Simulation summary

ScGa2AlO6 (R-3) | PBEsol | static εr 16.5
monoclinic MgBe2S3 (Cc) | r2SCAN | static εr 7.3
orthorhombic Zn2HfO4 (Cmmm) | r2SCAN+D3(BJ)-ATM | static εr 23.3
Mg2CdZnTe4 (P-4m2), +3% biaxial strain in the (110) plane | PBEsol (remark: doubtful) | static εr 10.1
monoclinic TlNaCdO2 (C2/m) | PBEsol (remark: doubtful) | static εr 18.4
In2Te5 (I4/m), -1.5% biaxial strain in the (001) plane | r2SCAN | static εr 21.2
NaLuS2 (R-3m), -1.5% biaxial strain in the (0001) plane | r2SCAN | static εr 11.7
high-temperature barium metagermanate | PBEsol | static εr 11.8
tetragonal vanadium(V) oxide arsenate (VAsO5) (P4/nmm) | PBEsol+U+D3(BJ)-ATM | static εr 16.1
tetragonal zinc monoxide (ZnO) (I4/m) | r2SCAN | static εr 7.4 [lab value: ZnO (P63mc): static permittivity 9 (300 K, bulk material)]
zinc-blende GaN (F-43m), +2.4% biaxial strain in the (110) plane, other dimensions held | PBEsol+D3(BJ) | static εr 11.1 [lab value: unstrained GaN (zincblende, F-43m): static permittivity 9.4 (300 K)]
cubic calcium metagermanate perovskite (Pm-3m) | PBEsol (remark: doubtful: two programs disagree under PBEsol) | static εr 62.1 [lab value: CaGeO3 (perovskite, Pnma): static permittivity 25 (approximate, decompressed high-pressure phase, infrared reflectivity)]
BaCaBiTaO6 (R3) | PBEsol | static εr 39.5
hexagonal KTlO2 (P63/mmc), on the lattice of KInO2 | r2SCAN | static εr 10.5
ZnSnSeO6 (P312) | PBEsol (remark: doubtful) | static εr 16.8
zincblende aluminum monophosphide, +1.2% uniaxial strain along [111] | r2SCAN | static εr 9.5 [lab value: unstrained AlP (zincblende, F-43m): static permittivity 9.8]
Ga3GeCN3 (Pm) | r2SCAN | static εr 10.3
Cs2RbGaF6 (R-3) | r2SCAN (remark: doubtful) | static εr 7.7
tetragonal AlGaSe5 (I-4) | PBEsol+D3(BJ) | static εr 21.2
rhombohedral Ga3Al4As7 (R3m) | PBEsol (remark: doubtful) | static εr 13.2
rhombohedral CdHfN2 (R-3m) | r2SCAN (remark: doubtful: two programs disagree under PBEsol) | static εr 65.1
tetragonal Mg2AgAlTe4 (I-42m) | PBEsol | static εr 9.1
triclinic MgZn2SSeTe (P1) | PBEsol (remark: doubtful) | static εr 9.6
tetragonal SrZrO3 (I4/mcm) | r2SCAN | static εr 44.8 [lab value: SrZrO3 (Pnma): static permittivity 38 (ceramic, 293 K, at 1 MHz)]